Simulation summary

Crystal, System, Theory, Remark, Result
an O vacancy holding one H in amorphous In-Ga oxide (In:Ga = 1:2), "mean over sites, Fermi level at the conduction band minimum, against ½O2 and ½H2", HSE06 (relaxed in HSE06), "a learned potential made the glass; not checked against measurements; some of its traps are shallow in r2SCAN, and may ionise in a larger cell", E_f (q = -1) 4.48 eV
CH3O adsorbed on Mo(110) precovered with 10.7 F per nm², 1.12 nm² cell, optB88-vdW//rev-vdW-DF2, the same calculation in rev-vdW-DF2 missed its lab check on clean surfaces; the layer has a lower arrangement that the search missed, formation energy w.r.t. CH4(g) + H2O(g) + H2(g) -0.64 eV; shift in adsorption energy vs. the clean surface (positive if weaker) -0.01 eV
CH2C(C)NCHC adsorbed on Ni(111), -, rev-vdW-DF2, this method missed its lab check, formation energy w.r.t. CH4(g) + NH3(g) + H2(g) 6.89 eV
"surface-bound Al(N(CH3)3) on NiAl (110), Al/Ni-terminated", -, RPBE//rev-vdW-DF2, the same calculation in rev-vdW-DF2 missed its lab check, "formation energy (reference phases: Al(s), CH4(g), NH3(g), H2(g)) 2.71 eV"
Ta(CH3O)4 adsorbed on the (110) facet of Al3Ta with Al as the terminating layer, -, r2SCAN+rVV10//rev-vdW-DF2, the same calculation in rev-vdW-DF2 missed its lab check, "formation energy (reference phases: Ta(s), CH4(g), H2O(g), H2(g)) -1.06 eV"
a-In2O3:O_i, "at a site where it rests at charge 0 as a peroxide ion, with O bonded to In at 2.22 Å, In at 2.28 Å, In at 2.34 Å, and O bonded to In at 2.15 Å, In at 2.51 Å, Fermi level at the conduction band minimum, against ½O2", HSE06, "a learned potential made the glass; not checked against measurements, and a related check on crystals missed; a single hole may be bound too weakly; one site in one model", E_f (q = -1) 0.29 eV
Mo(NH)(OH)Cl2 adsorbed on the Mo/N-terminated (001) surface of β-Mo2N, -, RPBE//rev-vdW-DF2, the same calculation in rev-vdW-DF2 missed its lab check; the program warned about an electronic state, "ΔE_form, energy zero set by solid Mo and HCl, NH3, H2O and H2 gases -3.29 eV"
"fluorine-on-oxygen substitutional defect in InGaZnO4 (amorphous, 3 K/ps cooling)", "Fermi level at Ec, reference states 1/2 F2 and 1/2 O2, first shell of the O site before defect formation: Ga 1.88 Å, Zn 2.02 Å, Zn 2.10 Å, In 2.29 Å", HSE06, a learned potential made the glass; not checked against measurements; one site in one model, E_f (q = +1) -0.89 eV
CH3CH(CH2)NCH* on Al/Co-terminated CoAl(110), -, RPBE//rev-vdW-DF2, the same calculation in rev-vdW-DF2 missed its lab check, formation energy w.r.t. CH4(g) + NH3(g) + H2(g) 4.80 eV
CH3CH2CH2CH2 adsorbed on the (10-12) facet of NbSi2 with Si as the terminating layer, -, rev-vdW-DF2, this method missed its lab check, "formation energy (reference species: CH4(g), H2(g)) 1.66 eV"
PH* on Co/Si-terminated CoSi(100), -, r2SCAN+rVV10//rev-vdW-DF2, "the same calculation in rev-vdW-DF2 missed its lab check; some starts fell apart, so it may be short-lived; the slab's lower magnetic state isn't used", "formation energy (reference species: PH3(g), H2(g)) -1.26 eV"
Ti(CH3)CpCl2 adsorbed on Al-terminated Al3Ti(110), -, rev-vdW-DF2, this method missed its lab check, "formation energy (reference phases: Ti(s), CH4(g), HCl(g), H2(g)) 1.94 eV"
CHCHO adsorbed on Ru(10-15), -, r2SCAN+rVV10//rev-vdW-DF2, the same calculation in rev-vdW-DF2 missed its lab check, formation energy w.r.t. CH4(g) + H2O(g) + H2(g) 1.60 eV
interstitial O in amorphous In-Ga-Zn-O with an In:Ga:Zn atomic ratio of 2:1:1, "at a site where it rests at charge 0 as a peroxide ion, with O bonded to Zn at 2.06 Å, In at 2.18 Å, In at 2.40 Å, and O bonded to In at 2.16 Å, In at 2.19 Å, Zn at 2.28 Å, Fermi level at the conduction band minimum, against ½O2", HSE06, "a learned potential made the glass; not checked against measurements, and a related check on crystals missed; one site in one model", E_f (q = 0) 1.00 eV; E_f (q = -2) -0.60 eV
N_O defect in a-In-Ga-Zn-O with a cation ratio of In:Ga:Zn = 1:3:2, "mean over 3 sites with 3 Ga around the defect's anion, Fermi level at the conduction band minimum, against ½N2 and ½O2", HSE06, "a learned potential made the glass; not checked against measurements, and a related check on crystals missed; a single hole may be bound too weakly", E_f (q = 0) 4.69 eV
an O vacancy near the interface of monoclinic HfO2(001) on amorphous SiO2, "4.6 Å into the amorphous SiO2 from interface 2, at a site bonded to 2 Si, Fermi level at the VBM of monoclinic HfO2, against O2 molecules", r2SCAN, one site in one model; not checked against measurements, E_f (q = +1) 4.89 eV; E_f (q = 0) 5.34 eV